[HSE] tetragonal BaCaSb (No. 139): calculated electronic band gap = 0.00 eV
[GGA-PBE] orthorhombic Co2H (No. 58): D_calc = 8.34 g/cc, decomposition energy (negative if stable) = 19 meV/atom, cohesive energy = 4.08 eV/atom, DOS(EF) = 0.64 per eV per atom
[r2SCANh] HfSnO4 (P2/c): calculated electronic band gap = 5.13 eV
[r2SCAN+rVV10] SiIF5 (Cm): enthalpy of formation = -2.59 eV/atom